| Crystal | Symmetry | System | Functional | Remark | Result |
|---|---|---|---|---|---|
| CaHfTi$_{2}$O$_{7}$ | #2 | oxygen-site vacancy (V$_{\mathrm{O}}$), Wyck. 2i, x/a = 0.07, y/b = 0.22, z/c = 0.79 | r²SCAN with HSE06 band edges | further charges may be stable | luminescence band width at 300 K for capture of a hole by the defect with charge +1 0.47 eV |
| baddeleyite (ZrO$_{2}$) | - | silicon–scandium defect pair (Si$_{\mathrm{Zr}}$–Sc$_{\mathrm{Zr}}$) | HSE06 hybrid DFT | the host may rearrange around Sc_Zr–Si_Zr(+1) | (+/0) charge transition level above the VBM 0.50 eV; (+/0) charge transition level below the CBM 4.70 eV |
| Cu$_{2}$MgSnS$_{4}$(001) | #121 | outermost layer half a layer of Cu, subsurface 2 S, from the bulk band edges | HSE06 hybrid DFT | - | VBM depth below vacuum 5.6 eV |
| RhPS(001) | #29 | outermost layer S, subsurface Rh, from the bulk band edges | HSE06 hybrid DFT | - | electron affinity (EA) 3.6 eV |
| GeAsSe | #12 | self-trapped electron | r²SCAN+rVV10 | no self-trapped carrier was found | self-trapping energy 0.00 eV |
| Y$_{3}$ScO$_{6}$ | #148 | oxygen-site vacancy (V$_{\mathrm{O}}$), 18f (0.03, 0.21, 0.4) | r²SCAN with HSE06 band edges | further charges may be stable | (2+/+) charge transition level above the VBM 3.14 eV; (2+/+) charge transition level below the CBM 3.07 eV; (+/0) charge transition level above the VBM 4.23 eV; (+/0) charge transition level below the CBM 1.98 eV; (0/-) charge transition level above the VBM 5.65 eV; (0/-) charge transition level below the CBM 0.57 eV |
| BeZnGe$_{2}$As$_{4}$(001) | #82 | outermost layer half a layer of ZnGe, subsurface 2 As, from the bulk band edges | r2SCAN meta-GGA | - | electron affinity (EA) 3.6 eV |
| In3VO6 | R-3 | - | r2SCAN meta-GGA | - | heat of formation -2.0 eV/atom |
| CaNi2Al8 | Pbam | (010) surface, ending in Al over CaAl | r2SCAN meta-GGA | - | surface relaxation Δz of the outer Al atoms (relative to the slab center, outward positive) -0.01 Å |
| MgHgZn$_{2}$S$_{4}$ | #121 | lanthanum-on-mercury substitution (La$_{\mathrm{Hg}}$) | DD-RSH-CAM | further charges may be stable | (+/-) charge transition level above the VBM 3.20 eV; (+/-) charge transition level below the CBM 0.10 eV |
| Mg3Hg2Se5 | I-4m2 | (100) surface, ending in Mg3Hg2Se5 over Mg3Hg2Se5, from the bulk band edges | HSE06 hybrid DFT | - | electron affinity (EA) 4.7 eV |
| monoclinic HfO$_{2}$ | #14 | lutetium–lutetium defect pair (Lu$_{\mathrm{Hf}}$–Lu$_{\mathrm{Hf}}$) | HSE06 hybrid DFT | the host may rearrange around Lu_Hf–Lu_Hf(0) | pair binding energy (positive if bound) for (Lu$_{\mathrm{Hf}}$-Lu$_{\mathrm{Hf}}$)$^{×}$ from Lu$_{\mathrm{Hf}}^{×}$ + Lu$_{\mathrm{Hf}}^{×}$ 1.15 eV |